{"compound": "anatase-type TiO2 containing 2 interstitial H and 1 Ti-site Pb for every 8 formula units", "system": "lowest arrangement found, stress-free, space group P2", "method": "r2SCAN+rVV10", "remark": "not checked against measurements", "mean bond length of Ti [Å]": 1.931, "shortest bond of Ti [Å]": 1.820, "effective coordination number of Ti": 5.6, "largest displacement of Ti from its ideal site [Å]": 0.29, "mean bond length of Pb [Å]": 2.491, "shortest bond of Pb [Å]": 2.450}
{"compound": "alpha-quartz SiO2", "space_group": "P3221", "system": "interstitial B, charge +1, C1 symmetry, local vibrational mode: the highest of 3", "method": "r2SCAN meta-GGA", "remark": "its lab check passed, but had no case like this; the structure may be metastable in r2SCAN", "isotope shift of the harmonic wavenumber (¹⁰B in place of ¹¹B at the defect's B) [cm-1]": 50.7, "isotope shift of the harmonic wavenumber (¹⁸O in place of ¹⁶O at an O 1.30 Å from the defect's B) [cm-1]": -20.4}
{"compound": "nitrogen-doped polar orthorhombic HfO2 (space group Pca2_1), N on 3.12% of anion sites, compensating V_O on 1.56% of O sites", "system": "stress-free, Hf32O61N2 cell", "method": "r2SCAN+rVV10", "mean Bader charge of Hf [e]": 2.71, "mean Bader charge of O [e]": -1.37, "mean Bader charge of N [e]": -1.74}
{"compound": "CH2CH* → CH2* + CH* on Ni-terminated δ-Ni2Si(100) (b < a < c)", "method": "rev-vdW-DF2", "C-C distance in the transition state (breaking bond) [Å]": 2.05, "magnitude of the transition state's imaginary frequency (rigid slab) [cm-1]": 349, "net Bader charge on the adsorbate in the transition state [e]": -1.34, "zero-point correction to the forward barrier [eV]": -0.11}